Simulation summary

Calculations on an ordered monolayer of the phosphonic acid C18H39O3P (R-PO(OH)2 → RPO3H* + ½ H2, R = octadecyl) on Cu(111) (clean surface) (packing density 3.64 molecules/nm², 1 per supercell) with rev-vdW-DF2 yield a number of gauche bonds in the tails of 0 per cell, a mean number of bonds to the surface of 3 per molecule and a mean bond length from the molecule's O to the surface's Cu of 2.17 Å.
With PBEsol ΔSCF on r²SCAN geometries, we obtain for S on N's site next to interstitial F in wurtzite GaN in P63mc (charge 0, atom: F with 3 Ga at 1.98 to 2.07 Å, 1 S at 2.34 Å and 5 N at 2.35 to 2.45 Å, part of the defect) (remark: such values missed their lab check, which had only other elements) a core-level F 1s binding-energy shift (relative to F on N's site at charge +2) of -3.01 eV.